Calculated properties

[transition-state theory on ωB97M-V//r²SCAN+rVV10] α-cristobalite SiO₂(101) surface with a single-silanol density of 4.9 nm⁻², reaction O-Hf(NEtMe)3* + H2 → O-HfH(NEtMe)2* + HNEtMe (co-reactant's ligand exchange; following O-H* + Hf(NEtMe)4 → O-Hf(NEtMe)3* + HNEtMe; the grafted Hf is bonded to one O and one OH of the surface), 1.63 nm² cell (remark: r2SCAN+rVV10 missed its lab check on barriers; a lower path may exist; the products lie above the transition state): log10 of the reaction rate per free site in s⁻¹ from the gas at 1 Torr and 100 °C = -11.4, log10 of the reaction rate per free site in s⁻¹ from the gas at 1 Torr and 200 °C = -8.2, log10 of the reaction rate per free site in s⁻¹ from the gas at 1 Torr and 300 °C = -6.2, log10 of the reaction rate per free site in s⁻¹ from the gas at 1 Torr and 400 °C = -4.7
[transition-state theory on HSE06-D3(BJ)//r²SCAN+rVV10] Si(100)-(2×1) passivated with one Cl per dimer atom (two per dimer), etch step (*Ge)SiCl3 + Cl(g) → *Ge• + SiCl4(g) (Cl• breaking the last Si-Ge back bond, from the Si side; once the site has reacted with 2 Cl2; Ge in place of two of the site's Si neighbours), 1.18 nm² cell (remark: this method missed its lab check on barriers; includes the strain of a crowded layer; semilocal DFT tends to lower or remove radicals' barriers; without the halogen atom's spin-orbit coupling): log10 of the reaction rate per free site (s⁻¹) from the gas at 1 Torr and 25 °C = -0.8, log10 of the reaction rate per free site (s⁻¹) from the gas at 1 Torr and 250 °C = 1.5, log10 of the reaction rate per free site (s⁻¹) from the gas at 1 Torr and 600 °C = 2.8
[transition-state theory on RPBE//r²SCAN+rVV10] β-Si₃N₄ (0001) slab with 6.0 surface NH₂ and 6.0 surface NH per square nanometer, etch step (*N)2(*NH)Si(NH2) + H2O(g) → (*N)2Si(NH2)(OH)···*NH2 (H2O adding across the Si-N back bond (to *NH)), 1.50 nm² cell (remark: r2SCAN+rVV10 missed its lab check on barriers): log10 of the reaction rate per free site (s⁻¹) from the gas at 1 Torr and 25 °C = -35.1, log10 of the reaction rate per free site (s⁻¹) from the gas at 1 Torr and 250 °C = -19.3, log10 of the reaction rate per free site (s⁻¹) from the gas at 1 Torr and 600 °C = -10.8
[transition-state theory on RPBE//r²SCAN+rVV10] clean (2×2)-reconstructed GaN(0001̄) with gallium adatoms, reaction H2(g) → H* + H* (dissociative adsorption; H goes to the N rest atom and H to the Ga adatom) at an adatom and the nearest rest atom (bare Ga and bare N), 1.05 nm² cell (remark: r2SCAN+rVV10 missed its lab check on barriers): log10 of the reaction rate per free site in s⁻¹ from the gas at 1 Torr and 700 °C = 1.4, log10 of the reaction rate per free site in s⁻¹ from the gas at 1 Torr and 900 °C = 1.8, log10 of the reaction rate per free site in s⁻¹ from the gas at 1 Torr and 1100 °C = 2.1
[transition-state theory on ωB97M-V//r²SCAN+rVV10 with a CCSD(T) cluster correction] H-covered 4H-SiC(0001), reaction CH4(g) + H* → CH3* + H2(g) (exchange with a surface group; the two bonds swap partners) at a surface Si atom, 0.98 nm² cell (remark: not checked against measurements): log10 of the reaction rate per free site in s⁻¹ from the gas at 1 Torr and 1100 °C = -9.7, log10 of the reaction rate per free site in s⁻¹ from the gas at 1 Torr and 1350 °C = -7.6, log10 of the reaction rate per free site in s⁻¹ from the gas at 1 Torr and 1600 °C = -6.0
[transition-state theory on rev-vdW-DF2//r²SCAN+rVV10] clean Ge(001)-(2×1), reaction Si2H6(g) → Si2H5* + H* (dissociative adsorption; Si2H5 goes to the Sn atom and H to the Ge atom) at neighbouring atoms of two dimers in one row (bare Ge and bare Sn), 2.56 nm² cell (remark: r2SCAN+rVV10 missed its lab check on barriers): log10 of the reaction rate per free site in s⁻¹ from the gas at 1 Torr and 300 °C = -1.4, log10 of the reaction rate per free site in s⁻¹ from the gas at 1 Torr and 400 °C = -1.0, log10 of the reaction rate per free site in s⁻¹ from the gas at 1 Torr and 500 °C = -0.7, log10 of the rate constant in s⁻¹ from the adsorbed state at 300 °C = 6.2, log10 of the rate constant in s⁻¹ from the adsorbed state at 400 °C = 7.0, log10 of the rate constant in s⁻¹ from the adsorbed state at 500 °C = 7.6
[transition-state theory on ωB97M-V//r²SCAN+rVV10] pristine TiO₂-terminated (001) facet of SrTiO₃ in its tetragonal phase, etch step *Ti + *OH + HCl(g) → *Ti-Cl + H2O(g) (HCl turning OH into H2O, with its Cl going to Ti; once the site has reacted with 1 HCl), 1.21 nm² cell (remark: not checked against measurements; a barrierless path may exist; the barrier may be largely the molecule's release from another site; the products lie above the transition state): log10 of the reaction rate per free site (s⁻¹) from the gas at 1 Torr and 600 °C = 4.8, log10 of the rate constant (s⁻¹) from the adsorbed state at 25 °C = 6.2, log10 of the rate constant (s⁻¹) from the adsorbed state at 250 °C = 9.2, log10 of the rate constant (s⁻¹) from the adsorbed state at 600 °C = 10.7
[transition-state theory on r²SCAN+rVV10] adsorbate-free Si(001)-(2×1) with one As atom immediately below the reaction site, reaction AsH3(g) → AsH2* + H* (dissociative adsorption) at the two atoms of one dimer (bare Si and bare Si), 2.36 nm² cell (remark: this method missed its lab check on barriers): log10 of the reaction rate per free site in s⁻¹ from the gas at 1 Torr and 400 °C = 4.4, log10 of the reaction rate per free site in s⁻¹ from the gas at 1 Torr and 600 °C = 3.9, log10 of the reaction rate per free site in s⁻¹ from the gas at 1 Torr and 800 °C = 3.7, log10 of the reaction rate per free site in s⁻¹ from the gas at 1 Torr and 1000 °C = 3.6, log10 of the rate constant in s⁻¹ from the adsorbed state at 400 °C = 8.4, log10 of the rate constant in s⁻¹ from the adsorbed state at 600 °C = 9.4
[transition-state theory on RPBE//r²SCAN+rVV10] clean Si(001)-(2×1), reaction SbH3(g) → SbH2* + H* (dissociative adsorption) at the two atoms of one dimer (bare Ge and bare Ge), 2.36 nm² cell (remark: r2SCAN+rVV10 missed its lab check on barriers; a barrierless path may exist): log10 of the reaction rate per free site in s⁻¹ from the gas at 1 Torr and 400 °C = -0.7, log10 of the reaction rate per free site in s⁻¹ from the gas at 1 Torr and 600 °C = 0.1, log10 of the reaction rate per free site in s⁻¹ from the gas at 1 Torr and 800 °C = 0.6, log10 of the reaction rate per free site in s⁻¹ from the gas at 1 Torr and 1000 °C = 1.0, log10 of the rate constant in s⁻¹ from the adsorbed state at 400 °C = 7.9, log10 of the rate constant in s⁻¹ from the adsorbed state at 600 °C = 9.0
[transition-state theory on HSE06-D3(BJ)//r²SCAN+rVV10] bare GaAs (001) slab with a c(4×4)β surface reconstruction, reaction Al(CH3)3(g) → Al(CH3)2* + CH3* (dissociative adsorption) at the two atoms of one dimer (bare As and bare As), the dimer is the middle one of its block, 1.28 nm² cell (remark: r2SCAN+rVV10 missed its lab check on barriers): log10 of the reaction rate per free site in s⁻¹ from the gas at 1 Torr and 400 °C = -4.9, log10 of the reaction rate per free site in s⁻¹ from the gas at 1 Torr and 550 °C = -3.9, log10 of the reaction rate per free site in s⁻¹ from the gas at 1 Torr and 700 °C = -3.2, log10 of the rate constant in s⁻¹ from the adsorbed state at 400 °C = 1.5, log10 of the rate constant in s⁻¹ from the adsorbed state at 550 °C = 3.5, log10 of the rate constant in s⁻¹ from the adsorbed state at 700 °C = 4.8
[transition-state theory on rev-vdW-DF2//r²SCAN+rVV10] fluorinated monoclinic HfO2(-111), with 18.3 F per nm², ligand transfer F* + SiCl4 → Cl* + SiFCl3, which hands Cl to a top Hf atom (originally bonded to 5 F and 3 O), 1.31 nm² cell (remark: r2SCAN+rVV10 missed its lab check on barriers; the starting site has a lower form; the surface is metastable, as it has a lower form): log10 of the reaction rate per free site (s⁻¹) from the gas at 1 Torr and 150 °C = -10.1, log10 of the reaction rate per free site (s⁻¹) from the gas at 1 Torr and 250 °C = -8.1, log10 of the reaction rate per free site (s⁻¹) from the gas at 1 Torr and 350 °C = -6.7, log10 of the rate constant (s⁻¹) from the adsorbed state at 150 °C = -2.7, log10 of the rate constant (s⁻¹) from the adsorbed state at 250 °C = -0.1, log10 of the rate constant (s⁻¹) from the adsorbed state at 350 °C = 1.7
[transition-state theory on RPBE//r²SCAN+rVV10] (101̄0) surface of AlN with one OH bonded to each outermost aluminum atom and one H to each outermost nitrogen atom, etch step *Al + *OH + HBr(g) → *Al-Br + H2O(g) (HBr turning OH into H2O), 0.93 nm² cell (remark: not checked against measurements; a barrierless path may exist; a higher saddle may lie on the way; the saddle covers only a later part of the step; the surface is metastable, as it has a lower form): log10 of the reaction rate per free site in s⁻¹ from the gas phase at 1 Torr and 25 °C = -11.3, log10 of the reaction rate per free site in s⁻¹ from the gas phase at 1 Torr and 250 °C = -5.7, log10 of the reaction rate per free site in s⁻¹ from the gas phase at 1 Torr and 600 °C = -2.6, decadic logarithm of the rate coefficient in s⁻¹ for passage over the barrier from the path's initial configuration at 25 °C = -2.3